r2SCAN+rVV10 gives MgPo(10-10) in P6_3mc an ionization potential of 5.7 eV.